{"compound": "Mg₃IrCu₂", "space_group": "P3̄m1, No. 164", "system": "neutral vacant Ir site, 48-atom cell", "method": "r2SCAN meta-GGA", "remark": "doubtful: the result may have an error that comes from the set-up or the analysis", "average outward movement of the atoms coordinating the defect site [angstrom]": 0.037}
{"compound": "Ge₆SSe₄Te", "space_group": "P1, No. 1", "system": "neutral vacant Ge site (site 6 of 6), 24-atom cell", "method": "DFT (PBEsol)", "average outward movement of the atoms coordinating the defect site [angstrom]": 0.071, "largest atomic shift in the host crystal [angstrom]": 0.373}
{"compound": "PdAu₃In₃Sn₃", "space_group": "P3m1, No. 156", "system": "neutral vacant In site (next to 1 Au, 3 Pd and 6 Sn), 30-atom cell", "method": "r2SCAN meta-GGA", "average outward movement of the atoms coordinating the defect site [angstrom]": -0.054, "largest atomic shift in the host crystal [angstrom]": 0.132}
{"compound": "MnFe₂ZnN", "space_group": "P4/mmm, No. 123", "system": "neutral vacant N site, 30-atom cell", "method": "r2SCAN meta-GGA", "average outward movement of the atoms coordinating the defect site [angstrom]": -0.093, "largest atomic shift in the host crystal [angstrom]": 0.139}
{"compound": "WMoGeSi3", "space_group": "P4/mmm", "system": "neutral Si vacancy (next to 1 Mo, 5 Si and 4 W), 48-atom cell", "method": "r2SCAN meta-GGA", "average outward movement of the atoms coordinating the defect site [angstrom]": -0.023, "largest atomic shift in the host crystal [angstrom]": 0.135}
{"compound": "ScZrSnC", "space_group": "P3̄m1, No. 164", "system": "neutral vacant C site (next to 6 Zr), 32-atom cell", "method": "r2SCAN meta-GGA", "average outward movement of the atoms coordinating the defect site [angstrom]": 0.074, "largest atomic shift in the host crystal [angstrom]": 0.076}
{"compound": "Hf₃Ti₄TaN₈", "space_group": "R3̄m, No. 166", "system": "neutral vacant Ti site (site 1 of 2), 32-atom cell", "method": "r2SCAN meta-GGA", "average outward movement of the atoms coordinating the defect site [angstrom]": 0.115, "largest atomic shift in the host crystal [angstrom]": 0.159}
{"compound": "ordered HgSe₀.₇₅Te₀.₂₅", "space_group": "Pmn2₁, No. 31", "system": "neutral vacant Hg site (site 1 of 3), 32-atom cell", "method": "r2SCAN meta-GGA", "average outward movement of the atoms coordinating the defect site [angstrom]": -0.206, "largest atomic shift in the host crystal [angstrom]": 0.378}
{"compound": "TaSi2C3", "space_group": "Cm", "system": "neutral Ta vacancy (site 1 of 2), 36-atom cell", "method": "r2SCAN meta-GGA", "average outward movement of the atoms coordinating the defect site [angstrom]": 0.105, "largest atomic shift in the host crystal [angstrom]": 0.379}
{"compound": "Ca4Te3Se", "space_group": "Pm-3m", "system": "neutral Te vacancy, 32-atom cell", "method": "HSE06 hybrid DFT", "average outward movement of the atoms coordinating the defect site [angstrom]": -0.087, "largest atomic shift in the host crystal [angstrom]": 0.088}
{"compound": "Y2Pt9Ag", "space_group": "P4/mmm", "system": "neutral Pt vacancy (site 4 of 4), 24-atom cell", "method": "r2SCAN meta-GGA", "average outward movement of the atoms coordinating the defect site [angstrom]": -0.033, "largest atomic shift in the host crystal [angstrom]": 0.164}
{"compound": "Ta₇Mo", "space_group": "Pmmm, No. 47", "system": "neutral Mo-on-Ta antisite defect (site 4 of 5), 32-atom cell", "method": "r2SCAN meta-GGA", "remark": "doubtful: the result may have an error that comes from the set-up or the analysis", "average outward movement of the atoms coordinating the defect site [angstrom]": -0.014}